According to PET-OMat-S (machine-learned potential), a NbWMo₂(010) slab (Immm) (t_film = 9.0 Å) has a surface energy of 2.78 J/m2.
According to r2SCAN, a ScBiS₃(100) slab (P2₁/m) (t_film = 18.3 Å) has an electron affinity of 5.97 eV.
At the r2SCAN level, Mn substituting for Sc (site 2 of 2) in Sc2PbHfO6 (R3) (1 in 8) (remark: doubtful) shows a net spin moment of the cell of 4 μB and a largest spin moment on one atom of 3.546 μB.
At the LDA level, the (10-10) surface of Hf2AsP (R-3m) (6.4 Å film) shows a work function of 4.55 eV.
According to HSE06, Si substituting for O (SiO) in tetragonal BaO₂ (I4/mmm) (substitution level 1/16) (remark: doubtful: it includes the strain energy of another functional's geometry) has a substitution energy of 4.01 eV.
At the r2SCAN+D3(BJ) level, Al substituting for Zn (AlZn) (8-fold site) in CaCu₂Zn₉ (P6/mmm) (substitution level 1/27) shows a substitution energy of -0.19 eV.
At the PBEsol+D3(BJ) level, Cu4InGaAl2S8 (Amm2) shows an electron effective mass of 0.16 m_e.
According to PBEsol, a neutral Ni-on-Fe antisite (next to 9 Fe and 3 Mn) in MnFe2Ni (P3m1) (36-atom cell) has a density of states within about 0.4 eV of the Fermi level of 1.333 states/eV per atom, a spin polarisation near the Fermi level of -2.16 %, a net spin moment of the cell of 12.52 μB and a largest spin moment on one atom of 1.581 μB.
At the r2SCAN level, a LaAg₂Al₂(100) slab (I4/mmm) (t_film = 6.7 Å) shows a surface energy of 1.21 J/m2.
At the HSE12s level, a CaYS₂(110) slab (P4/mmm) (t_film = 11.0 Å) shows a calculated band gap of 0.00 eV.
At the r2SCAN level, a MgYRh₄Sb₂(112̄0) slab (R3̄m) (t_film = 11.1 Å) shows a surface energy of 1.18 J/m2.
According to PBEsol, an AgCuIn₂Bi₂(110) slab (F222) (t_film = 4.8 Å) has a surface energy of 0.47 J/m2.